Calculated properties

band alignment (HSE06, as a correction to r²SCAN+rVV10) run on SrCaPb (Pnma, orthorhombic), (100) slab, against: Si (remark: about 0.8 eV more on a face of like energy) finished: hole barrier Φ_h from Si at the HSE06 level = -3.17 eV, minimum band offset relative to silicon (HSE06) = -3.17 eV